Calculated properties

Within transition-state theory on rev-vdW-DF2//r2SCAN+rVV10, the reaction Si2H5* → SiH(SiH3)* + H* (decomposition of an adsorbed fragment; the group's H moves to a surface Ge atom that is bonded to its site, and its Si atom bonds to a surface Ge atom that is bonded to its site) at neighbouring atoms of two dimers in one row (Ge-Si2H5 and Ge-H) on otherwise clean Ge(001)-2×1 (2.56 nm² cell) (remark: r2SCAN+rVV10 missed its lab check on barriers; a state with two lone dangling bonds may have a lower, spin-polarized form) is found to have a base-10 logarithm of the rate constant (s⁻¹) at 300 °C, with the start of the path as the reference state of 7.5, a base-10 logarithm of the rate constant (s⁻¹) at 400 °C, with the start of the path as the reference state of 8.3 and a base-10 logarithm of the rate constant (s⁻¹) at 500 °C, with the start of the path as the reference state of 9.0.